Bi5O2S5 (space group C2/m) by r²SCAN => absorption cross section per particle volume (C_abs/V) for a small sphere immersed in water, 400 to 700 nm 5.9 μm²/μm³, absorption cross section per particle volume (C_abs/V) for a small sphere immersed in water, 700 to 1350 nm 3.3 μm²/μm³
WNi4Pd (space group F-43m) by r²SCAN => absorption cross section per particle volume (C_abs/V) for a small sphere immersed in water, 400 to 700 nm 11 μm²/μm³, absorption cross section per particle volume (C_abs/V) for a small sphere immersed in water, 700 to 1350 nm 2.9 μm²/μm³
Rh₅Zn₂Sn (space group No. 139) by r²SCAN => absorption cross section per particle volume (C_abs/V) for a small sphere immersed in water, 400 to 700 nm 12 μm²/μm³, absorption cross section per particle volume (C_abs/V) for a small sphere immersed in water, 700 to 1350 nm 3.1 μm²/μm³
Tl₂InSe₃ (space group No. 15) by r²SCAN+rVV10 => absorption cross section per particle volume (C_abs/V) for a small sphere immersed in water, 400 to 700 nm 13 μm²/μm³, absorption cross section per particle volume (C_abs/V) for a small sphere immersed in water, 700 to 1350 nm 6.2 μm²/μm³
MgMn₄S₈ (space group No. 216) by r²SCAN => absorption cross section per particle volume (C_abs/V) for a small sphere immersed in water, 400 to 700 nm 17 μm²/μm³, absorption cross section per particle volume (C_abs/V) for a small sphere immersed in water, 700 to 1350 nm 9.2 μm²/μm³
Sr₃Pd₇Sb₂ (space group No. 10) by r²SCAN => absorption cross section per particle volume (C_abs/V) for a small sphere immersed in water, 400 to 700 nm 22 μm²/μm³, absorption cross section per particle volume (C_abs/V) for a small sphere immersed in water, 700 to 1350 nm 7.7 μm²/μm³
TiAuGa₂ (space group No. 63) by r²SCAN => absorption cross section per particle volume (C_abs/V) for a small sphere immersed in water, 400 to 700 nm 11 μm²/μm³, absorption cross section per particle volume (C_abs/V) for a small sphere immersed in water, 700 to 1350 nm 3.7 μm²/μm³
La₂U₂Se₉ (space group No. 51) by r²SCAN+rVV10 => absorption cross section per particle volume (C_abs/V) for a small sphere immersed in water, 400 to 700 nm 14 μm²/μm³, absorption cross section per particle volume (C_abs/V) for a small sphere immersed in water, 700 to 1350 nm 8.3 μm²/μm³